Calculated properties

Crystal	Symmetry	System	Method	Calculated Eg [eV]
ordered Sc0.25Al0.75N	Pmm2	-	PBE	2.64
Hg3SeTe2	P-3m1	same cell size and shape as Pb3SeTe2	r2SCAN	0.00
TiMoN2	P63/mmc	+2% biaxial strain in the (0001) plane, other dimensions held	revPBE	0.00
Zr2PbBaO6	Pmm2	-	optB88-vdW	3.34